First-principles data

thortveitite-type V2Zn2O7, -2.4% uniaxial strain along [100]
functional: DFT (PBEsol)
energy relative to the unstrained structure: 1.865 meV per atom
uniaxial stress σ (positive in tension): -2.014 GPa